Calculated properties

[r2SCAN+rVV10] Ba4GeSiS8 in Pmc2_1: average volume per atom = 26 Å3/atom
[r2SCAN meta-GGA] Tl3Al7S12 in P2_1: average volume per atom = 25 Å3/atom
[r2SCAN+rVV10] Rb2ZrS3 in Cmcm: average volume per atom = 30 Å3/atom
[r2SCAN+rVV10] SrSnGeBr6 in P4_2nm: average volume per atom = 35 Å3/atom